Nb₂S₉ (P1̄), (101̄) surface, outermost layer S, subsurface S, S, S, S, S and 2 S
functional: r2SCAN+rVV10
outward shift δz of outer S atoms with respect to mid-slab: 0.02 Å

BeZnSn₂As₄ (I4̄), Zn(Be) center, growth conditions giving the lowest defect formation energy
functional: r2SCAN with HSE06 band edges
E_form at the VBM (q = +1): 0.57 eV
E_form at the VBM (q = 0): 0.08 eV

KH (Fm-3m), (110) surface, ending in KH over KH, from the bulk band edges
functional: HSE06
VBM depth below vacuum: 4.6 eV

rhombohedral samarium oxide fluoride, S(F) center
functional: HSE06
remark: further charges may be stable; 4f levels left out
(+/3+) transition level above the valence band: 1.70 eV
(+/3+) transition level below the conduction band: 4.53 eV
(-/+) transition level above the valence band: 2.36 eV
(-/+) transition level below the conduction band: 3.88 eV

Al₇BN₈ (Cm), Sn(Al) center, crystallographic site 4b, atomic coordinates (0.34, 0.24, 0.17)
functional: DD-RSH-CAM
(0/+) donor level above the valence band: 4.42 eV
(0/+) donor level below the conduction band: 1.55 eV
(-/0) acceptor level above the valence band: 4.55 eV
(-/0) acceptor level below the conduction band: 1.41 eV

W₀.₂₅Cr₀.₇₅ (Im3̄m), random mixed crystal
functional: r²SCAN
volume per atom: 14 Å3/atom

C8H7CoNO5 (P-1)
functional: r2SCAN+rVV10
vertical distance between the top and bottom atoms of a layer: 5.30 Å
bulk interlayer spacing: 4.65 Å
minimum interatomic separation between neighbouring layers: 1.76 Å

monazite-type lanthanum orthovanadate, (011) surface, outermost layer O, subsurface O and LaV
functional: r²SCAN
calculated band gap energy at the crystal face: 3.78 eV

Ni₅Ge (C2/m), (100) surface, outermost layer half a layer of NiGe, subsurface 2 Ni
functional: r²SCAN
outward shift δz of outer Ge atoms with respect to mid-slab: -0.09 Å
outward shift δz of outer Ni atoms with respect to mid-slab: -0.12 Å

zinc-blende mercury(II) selenide (F4̄3m)
functional: r2SCAN+rVV10
calculated band gap: 0.0 eV
experimental value: band gap 0.0 eV (zero-gap material)

Zr₂CoH₅ (P4/ncc), (100) surface, outermost layer H, subsurface Zr
functional: r²SCAN
workfunction: 3.0 eV

tetragonal zirconium oxide, (100) surface, outermost layer half a layer of ZrO₂, subsurface ZrO₂
functional: r²SCAN
outward shift δz of outer Zr atoms with respect to mid-slab: -0.32 Å
outward shift δz of outer O atoms with respect to mid-slab: -0.08 Å